compound	system	method	remark	standard deviation of per-atom O 1s binding-energy shifts in the initial-state approximation [eV]	most negative O 1s core-level binding-energy shift from the average (initial-state approximation) [eV]	most positive initial-state O 1s chemical shift from the average binding energy of these oxygen atoms [eV]
amorphous InGaZnO₄ cooled from the melt at 3 K/ps	96 O atoms, pristine, quenched model 7	DFT (r2SCAN)	not checked against measurements; a learned potential made the glass	0.35	-1.10	0.86